Simulation summary

[DFT-r2SCAN] monoclinic Ca1 Hf1 Sb2 in #8: mean density of states in a window of roughly ±0.4 eV centred on E_F = 0.243 states/eV per atom, frequency of the highest optical mode at Γ in the computed cell = 190.5 cm^-1
[DFT-r2SCAN] orthorhombic Pd2 V1 in #71, -2.4% uniaxial strain along [001]: lowest optical-branch frequency at the BZ center (negative for an imaginary mode) = 136.1 cm^-1
[PET-OMAD-S (machine-learned potential)] orthorhombic Cd2 Pt1 in #63: E_f = -0.24 eV/atom
[DFT-r2SCAN] cubic Co1 Ga1 Mn2 in #216 (remark: without LO-TO splitting): maximum zone-center phonon frequency (no LO-TO splitting) = 284 cm^-1
[DFT-r2SCAN] HfTiO4 in Pmc21 (remark: without LO-TO splitting): maximum zone-center phonon frequency (no LO-TO splitting) = 986 cm^-1
[DFT-PBEsol] Be4SO3 in Amm2, -2% biaxial strain in the (001) plane (remark: without LO-TO splitting): maximum zone-center phonon frequency (no LO-TO splitting) = 920 cm^-1
[DFT-PBEsol] orthorhombic Cd2 Mg1 O3 in #71, on the lattice of MgZn2O3: computed direct gap E_g,dir = 1.784 eV
[DFT-PBEsol] orthorhombic C6 Ge5 W1 in #21, at 6 GPa: volume = 11.9 Å3/atom
[DFT (LDA)] monoclinic ordered Y2Si1.5Ge0.5O7 in #6: computed direct gap E_g,dir = 4.662 eV
[DFT-r2SCAN] orthorhombic Cr1 Ga1 Ir2 O8 in #71: mean density of states in a window of roughly ±0.4 eV centred on E_F = 0.353 states/eV per atom, spin polarisation near the Fermi level = -4.69 %, frequency of the highest optical mode at Γ in the computed cell = 775.5 cm^-1, maximum atom-resolved spin moment = 2.179 Bohr magnetons, mixing energy relative to IrGaO4 and IrCrO4 in the Cmmm structure = -5.528 meV/atom
[DFT-r2SCAN] MgZn5 in P-6m2: mean density of states in a window of roughly ±0.2 eV centred on E_F = 0.230 states/eV per atom, intraband plasma frequency ω_p (isotropic average) = 7.686 eV, Drude plasma frequency for light polarized in the basal plane = 7.832 eV, ω_p ∥ c = 7.385 eV, directionally averaged resistivity–mean free path product = 11.02 10⁻¹⁶ Ω m², bulk resistivity × MFP, basal plane = 10.75 10⁻¹⁶ Ω m²
[PET-OMat-S (machine-learned potential)] tetragonal ordered Hf2.5Ti0.5Sn in #139: polycrystalline shear modulus in the Voigt-Reuss-Hill approximation = 33.17 GPa, E_VRH = 90.02 GPa, stiffness matrix element C11 = 168.4 GPa, stiffness matrix element C12 = 46.14 GPa, stiffness matrix element C13 = 97.63 GPa, stiffness matrix element C33 = 125.1 GPa
[DFT (LDA)] tetragonal I1 In3 O4 in #123: volume = 16.2 Å3/atom
[DFT-PBEsol] tetragonal Ir4 Mg3 Ta1 in #123: volume = 14.9 Å3/atom
[DFT-r2SCAN] monoclinic La1 S1 Se1 in #8 (remark: doubtful): harmonic average of the effective mass of holes over crystal directions = 0.610 m0
[PET-OMAD-S (machine-learned potential)] CsKLi2ZrTe4 in P2 (remark: without LO-TO splitting): maximum zone-center phonon frequency (no LO-TO splitting) = 360 cm^-1